DFT results

- O-site F dopant in low-density a-InGaZnO4 (5.53 g/cc), charge -1, as a fluoride ion, with two electrons trapped near it, with F bonded to Zn at 1.89 Å, In at 2.19 Å: r²SCAN (remark: a learned potential made the glass; the ion has left its site, so it's more like an interstitial near a neutral vacancy) highest harmonic frequency from a partial Hessian of the defect atoms only 414 1/cm, QTAIM charge of that F atom -0.77 e
- F on O's site in amorphous In-Ga-Zn oxide (In:Ga:Zn = 3:1:1), charge -1, as a fluoride ion, with two electrons trapped near it, with F bonded to In at 2.22 Å, In at 2.25 Å, In at 2.29 Å: r²SCAN (remark: a learned potential made the glass; the ion has left its site, so it's more like an interstitial near a neutral vacancy; in a larger cell the conduction band may take its electrons) highest harmonic frequency from a partial Hessian of the defect atoms only 383 1/cm, QTAIM charge of that F atom -0.81 e
- substitutional fluorine impurity (F_O) in amorphous In-Ga-Zn-O of composition In:Ga:Zn = 3:2:1, charge +1, as a fluoride ion, with F bonded to Ga at 2.11 Å, Ga at 2.14 Å, In at 2.49 Å: r²SCAN (remark: a learned potential made the glass) highest harmonic frequency from a partial Hessian of the defect atoms only 300 1/cm, QTAIM charge of that F atom -0.81 e
- substitutional chlorine impurity (Cl_O) in an amorphous oxide of Ga and Zn in the atomic ratio 1:5, charge +1, as a chloride ion, with Cl bonded to Zn at 2.23 Å, Zn at 2.48 Å, Zn at 2.74 Å, Zn at 2.76 Å, Zn at 2.80 Å: r²SCAN (remark: a learned potential made the glass) highest harmonic frequency from a partial Hessian of the defect atoms only 283 1/cm, QTAIM charge of that Cl atom -0.65 e
- fluorine interstitial (F_i) in a-In-Ga-Zn-O with In:Ga:Zn = 4:2:3, fluoride-type F with three In nearest neighbors (2.25, 2.31, 2.46 Å), defect in the -1 state: r²SCAN (remark: a learned potential made the glass) highest harmonic frequency from a partial Hessian of the defect atoms only 338 1/cm, QTAIM charge of that F atom -0.81 e
- fluorine interstitial (F_i) in a-In-Ga-Zn-O with In:Ga:Zn = 1:3:2, fluoride-type F with three Zn nearest neighbors (1.97, 2.03, 2.15 Å), defect in the -1 state: r²SCAN (remark: a learned potential made the glass) highest harmonic frequency from a partial Hessian of the defect atoms only 434 1/cm, QTAIM charge of that F atom -0.80 e
- substitutional chlorine impurity (Cl_O) in an amorphous oxide of In and Zn in the atomic ratio 5:1, charge +1, as a chloride ion, with Cl bonded to Zn at 2.25 Å, In at 2.53 Å, In at 2.72 Å, Zn at 2.73 Å: r²SCAN (remark: a learned potential made the glass) highest harmonic frequency from a partial Hessian of the defect atoms only 298 1/cm, QTAIM charge of that Cl atom -0.64 e
- H2O/2OH defect from one additional water molecule in amorphous In-Ga-Zn-O (cation composition 1:3:6), charge 0, as two hydroxyls, with O bonded to Zn at 1.96 Å, Zn at 2.01 Å, Zn at 2.08 Å, and O bonded to Zn at 1.96 Å, Zn at 1.97 Å: r²SCAN (remark: a learned potential made the glass) highest harmonic frequency from a partial Hessian of the defect atoms only 3731 1/cm, ⟨q_Bader⟩ of those O atoms -1.28 e